Task: estimate the r2SCAN meta-GGA result for a (001)-oriented CoRh2Se4 surface (#12) (outermost layer a half layer of Rh, subsurface Se).
Answer: work function 5.22 eV

Q: What does r²SCAN+rVV10 give for a (110)-oriented Sc5Bi4Te surface (#87) (outermost layer ScBi, subsurface ScBi, ScBi and ScBi)?
A: The work function is 4.04 eV.

Task: estimate the r2SCAN meta-GGA result for a (001)-oriented YAuAl3 surface (#107) (outermost layer a half layer of Y, subsurface Al).
Answer: work function 3.70 eV

Q: What does r2SCAN meta-GGA give for a (110)-oriented Nd5Ga3 surface (#140) (outermost layer Ga, subsurface Nd4Ga2)?
A: The work function is 3.64 eV.

Q: What does r2SCAN meta-GGA give for a (0001)-oriented Zr5Sn3P surface (#193) (outermost layer ZrP (out of Zr2P), subsurface Zr3Sn3)?
A: The work function is 3.88 eV.

Q: What does r2SCAN meta-GGA give for a (10-11)-oriented Ti2AlN surface (#194) (outermost layer N, subsurface Al)?
A: The work function is 4.39 eV.

Q: What does r2SCAN meta-GGA give for a (10-10)-oriented NdPt2B surface (#180) (outermost layer Pt, subsurface Nd2B2)?
A: The work function is 3.23 eV.

Task: estimate the r2SCAN meta-GGA result for a (0001)-oriented C14 SmOs2 surface (outermost layer Os, subsurface Sm).
Answer: work function 3.03 eV